MgZnSi2P4 in I-4 by HSE06 -> formation energy from the elements -0.43 eV atom⁻¹
Na$_{26}$GaNb$_7$O$_{32}$ in P1 by HSE06 -> theoretical min. direct gap 4.61 eV
Zr$_3$Se in P4$_2$/n, (111)-oriented surface by r2SCAN -> surface energy 1.47 J/m^2
SnV$_4$O$_{12}$ in C2 by HSE06 -> formation energy from the elements -2.22 eV atom⁻¹